Simulation summary

r2SCAN+rVV10 run on In2PSb [P3m1] (remark: doubtful: it includes the strain energy of another functional's geometry) finished: formation energy = -0.2 eV per atom
PW91 run on rhombohedral ordered ZnS0.5Se0.5(11-20) slab [#160], 7.8 Å slab (remark: doubtful: it includes the strain energy of another functional's geometry) finished: surface energy = 0.3 J/m²
r²SCAN run on PtPdSi [I-4m2], (100) surface, 12.1 Å film (remark: doubtful) finished: surface energy = 1.3 J/m²
GGA-PBE run on NaC [I41/acd], (110) surface, 7.1 Å film (remark: doubtful: it includes the strain energy of another functional's geometry) finished: surface energy = 0.4 J/m²